Computed values

Within HSE06-D3(BJ)//r²SCAN+rVV10 with a ωB97M-V cluster correction, the reaction N-H* + AlMe3 → N-AlMe2* + CH4 (first ligand exchange) on (101)-oriented alpha-cristobalite SiO2 with a surface concentration of 4.9 NH2/nm2 (1.63 nm² cell) (remark: not checked against measurements; the surface is metastable, as it has a lower form) is found to have an energy change on reactant adsorption (adsorbed minus separated) of -1.55 eV, an energy of the separated products relative to the separated reactants of -1.53 eV, a reaction energy ΔE from non-interacting reactants to adsorbed products, desorption not included of -1.74 eV and an energy of desorption of the volatile reaction product of 0.21 eV.
The etch step (*Si)(*SiH)SiF2 + HCl(g) → (*Si)SiClF2 + *SiH2 (HCl breaking the Si-Si chain bond; once the site has reacted with 1 HF) on (110)-oriented silicon in which every top surface atom carries one H atom (1.25 nm² cell) was studied in rev-vdW-DF2//r²SCAN+rVV10 (remark: not checked against measurements), where its energy change on adsorption of the intact reactant (negative if bound) equals -0.20 eV, its energy of the product state with respect to the non-interacting reactants equals -0.02 eV and its reaction energy ΔE at the best site identified (product minus isolated reactants) equals -0.13 eV.
The reaction N-SiH(NMe2)2* + NH2 → N-Si(NMe2)2* + NH3 (hydrogen abstraction by a radical; following N-H* + SiH(NMe2)3 → N-SiH(NMe2)2* + HNMe2; the grafted Si is bonded to one NH of the surface) on NH2/NH-terminated β-Si3N4(0001) (6.0 and 6.0 nm⁻², respectively) (1.50 nm² cell) was studied in r²SCAN+rVV10 (remark: not checked against measurements; no other adsorption site was searched), where its energy change on reactant adsorption (adsorbed minus separated) equals -0.23 eV.
Within rev-vdW-DF2//r²SCAN+rVV10, the etch step (*Ge)2(*GeH)Si(OH) + HBr(g) → (*Ge)2(*GeH)SiBr + H2O(g) (HBr replacing OH) on Si0.5Ge0.5(100), with OH on each dimer's Si and H on its Ge, on alternate sides of the row (at the Si that starts bonded to O at 1.66, Ge at 2.39, Ge at 2.39 and Ge at 2.46 Å, whose 1.66 Å bond breaks, 1.22 nm² cell) (remark: not checked against measurements; one random arrangement of the alloy) is found to have an energy change on adsorption of the intact reactant (negative if bound) of -0.44 eV, an energy of the separated products relative to the separated reactants of -0.33 eV, an adsorbed product complex energy with respect to the isolated reactants of -0.74 eV and an E_des of the gaseous product of 0.41 eV.